crystal & system & theory & remark & energy relative to the mean of the two neighbouring charge states (positive if this form is never stable) [eV] \\
\hline
a-InGaZnO (In:Ga:Zn = 5:1:3) & O vacancy holding one H (charge 0; as H on metal; the missing O was bonded to 2 In, 1 Ga and 1 Zn; nearest metals Ga at 2.0 Å, In at 2.1 Å, In at 2.2 Å, Zn at 2.4 Å and In at 3.4 Å) & HSE & not checked against measurements; a learned potential made the glass & 1.55 \\